Calculated properties

Within DFT (PBEsol), B4PBiSb2 (space group R3m) (remark: without LO-TO splitting) is found to have a highest Γ-point phonon frequency of 735 cm^-1.
Within PET-OMat-S (machine-learned potential), CoNiZn2 (space group P4/mmm) (remark: without LO-TO splitting) is found to have a highest Γ-point phonon frequency of 274 cm^-1.
silver aluminum sulfide (space group P3m1) ((10$\bar{1}$0)-plane biaxial strain: +0.5%) was studied in HSE06 hybrid DFT (remark: without LO-TO splitting), where its highest Γ-point phonon frequency equals 446 cm^-1.
ordered Mg$_{0.5}$Zn$_{0.5}$S$_{0.5}$Se$_{0.5}$ (space group P$\bar{4}$m2) was studied in r2SCAN+D4 (remark: without LO-TO splitting), where its highest Γ-point phonon frequency equals 389 cm^-1.